compound & case & functional & remark & result \\
\hline
gaseous YH3⁺ & doublet, rearranged, cation of: yttrium trihydride & ωB97X-D3(BJ) & - & harmonic wavenumber of normal mode 1 of 6 in order of increasing frequency 234 cm-1; harmonic wavenumber of normal mode 2 of 6 in order of increasing frequency 454 cm-1; harmonic wavenumber of normal mode 3 of 6 in order of increasing frequency 836 cm-1; harmonic wavenumber of normal mode 4 of 6 in order of increasing frequency 954 cm-1; harmonic wavenumber of normal mode 5 of 6 in order of increasing frequency 1618 cm-1; harmonic wavenumber of normal mode 6 of 6 in order of increasing frequency 3776 cm-1 \\
isolated slab with 8 metal-atom layers built from bulk ferroelectric Pca21 Hf0.5Zr0.5O2 in the (001) orientation & polar axis c, Hf and Zr in alternate planes, bare, faces named by its polarization as cut & r2SCAN+rVV10 & not checked against measurements; the film left that phase as it relaxed, and what it became depends on the search & excess stress per surface in the direction of the 5.04 Å cell edge (positive values tensile) -1.30 N/m; excess stress per surface transverse to the 5.04 Å cell edge (positive values tensile) 6.83 N/m; per-face excess shear stress magnitude along the 5.04 Å cell vector 4.02 N/m \\